Calculated properties

Crystal; Space group; System; Functional; Remark; Result
2H-WS2; P63/mmc; Ga on W's site; r2SCAN+rVV10 with HSE06 band edges; this method missed its lab check; lowest stable charge -2 e
amorphous Ga-Zn oxide (Ga:Zn = 2:1); -; "Zn atom (neighbours O at 1.96, 1.99, 2.00, 2.08 and 2.19 Å; nearest metal Ga at 2.79 Å; 4.41 Å from the defect) at interstitial H (charge 0; as H on metal; nearest metals Zn at 1.7 Å, Zn at 1.8 Å, Zn at 2.1 Å, Ga at 3.3 Å and Ga at 3.5 Å)"; HSE06 on r2SCAN geometries; "a learned potential made the glass; this form is never the stable one in HSE06"; "net s spin on the atom (in its PAW sphere) -0.006 electrons; net p spin on the atom (in its PAW sphere) -0.004 electrons; net d spin on the atom (in its PAW sphere) 0.031 electrons"
MgZn7Se8; #216; Zr substitutional on Mg (ZrMg), alloy with ordered site occupancies; G0W0@r2SCAN + r2SCAN relaxation energies; "less sure for a partly filled d or f shell; the host's gap may be too narrow; not converged with the cell's size; not checked against measurements"; transition level above valence band (+2/+1) 1.81 eV
reaction Rh(acac)(CO)* → Rh(acac)* + CO* on Rh(111); -; acac: acetylacetonate; optB88-vdW//rev-vdW-DF2; this method puts whole depositions too far uphill; reaction energy (each species adsorbed separately) 0.51 eV
(0001) face of 4H-SiC with one hydrogen atom bonded to every surface silicon atom; -; etch step (*C)3SiH + F(g) → (*C)3Si• + HF(g) (F• taking H), in-plane cell area of 0.98 nm²; rev-vdW-DF2//r2SCAN+rVV10; "not checked against measurements; on the hexagonally stacked one of this polytype's two terraces"; "reaction energy (from the separated reactants to the separated products) -2.29 eV; reaction energy (from the separated reactants to the adsorbed products, before desorption) -2.49 eV; desorption energy of the gaseous product 0.20 eV"
SiH3F* → SiH3* + F* on the Si-terminated NbSi2(10-12) surface; -; -; optB88-vdW//rev-vdW-DF2; not checked against measurements; reaction energy (each species adsorbed separately) -0.18 eV
hydroxylated m-ZrO2(-111) at a bridging OH coverage of 4.5 nm⁻²; -; "surface O atom (bonded to 2 H and Zr; donating an H bond to S; 0.4 Å above the adsorbate-free surface's top heavy atom) beside reacted PhSH (split into C6H5S (on Zr) and H (on O)), coverage 0.75 × 10¹⁴ cm⁻²"; PBEsol ΔSCF on r2SCAN+rVV10 geometries; "its lab check passed, but had no case like this; other products may be lower"; "core-level O 1s binding energy (from the vacuum level of the adsorbate-free surface, calibrated to one measured line) 537.81 eV; core-level O 1s binding-energy shift (relative to the substrate's own line) 2.98 eV"
MoOI2(ads) → MoI2(ads) + O(ads) on hexagonal MoSi2(10-11) (Si termination); -; -; rev-vdW-DF2; this method puts whole depositions too far uphill; reaction energy (each species adsorbed separately) 0.31 eV